DFT results

WC run on La4Mg3Ga (space group R-3m), at 1 GPa finished: electronic density of states near the Fermi level (within about 0.2 eV) = 1.048 states/eV per atom